{"compound": "tetragonal calcium aluminum zirconium oxide CaAl2ZrO6", "space_group": "P4/mmm, #123", "method": "rigid-ion Morse (force field)", "lowest zone-center optical phonon frequency (negative if imaginary) [1/cm]": -133.0}